Calculated properties

crystal; space group; method; result
WBr2Cl2; C2/m; r2SCAN+U+rVV10 shifted to the HSE06 gap; "calculated blueshift of the absorption onset from the bandgap 1.11 eV; direct absorption edge (α = 10 μm⁻¹) 2.43 eV; α_dir(589 nm) 0.14 per μm; limiting efficiency of a 0.5-micrometre-thick solar cell based on the direct absorption spectrum 9.1 %"
Ba7SrPd3; Cm; r2SCAN+rVV10; ρλ along the worst axis 71.4 ×10⁻¹⁶ Ω m²
Ge2OF5; C2/m, #12; DFT (r2SCAN); "ΔE_hull 0.0 meV per atom; cohesive energy 4.23 eV/atom; calculated density 4.67 g/cc"
Nb3MnO6; C2/m, #12; r2SCAN+U; maximum sphere-projected spin moment 4.32 Bohr magnetons
Fr2Se2; Immm, #71; r2SCAN+rVV10; "ΔE_hull 37 meV per atom; calculated density 5.08 g/cc; energy of formation including the spin-orbit interaction -1.066 eV/atom"
ZnIrTiSc; F-43m, #216; DFT (r2SCAN); "closest Sc–Ir contact distance 2.76 Å; closest Sc–Zn contact distance 2.76 Å; closest Ti–Ir contact distance 2.76 Å"
NiMn3Cr8S16; R3m; DFT (r2SCAN); local magnetic moment on Ni -1.35 Bohr magnetons
VSn2RbBr8; P-1, #2; r2SCAN+U+rVV10; net magnetization 0.17 μB per atom
Sr2SiSe2S2; P21/m; hybrid DFT (HSE06); "calculated direct band gap 3.57 eV; calculated band gap with SOC 3.46 eV"
InAuYCa; P4mm, #99; DFT (r2SCAN); electronic density of states at the Fermi level N(EF) 0.53 per eV per atom
CrV2P3O12; C2/c, #15; r2SCAN+U; "single-crystal elastic constant C44 58.5 GPa; single-crystal elastic constant C55 71.2 GPa; single-crystal elastic constant C66 45.1 GPa; single-crystal elastic constant C15 13.1 GPa; single-crystal elastic constant C25 19.7 GPa; single-crystal elastic constant C35 -5.2 GPa"
PuNp6O12; P-1, #2; r2SCAN+U; net magnetization 1.37 μB per atom